First-principles data

Compound & Space group & System & Theory & Near-Fermi-level density of states (DOS, window half-width ≈ 0.2 eV) [states/eV per atom] & Strain energy E$_s$ [meV per atom] & avg. in-plane stress (+ = tension) [GPa] \\
\hline
trigonal Ti$_2$HfCN$_2$ & P3m1 & biaxially strained by +2.4% in the (0001) plane & TPSS & 0.355 & 18.71 & 12.02 \\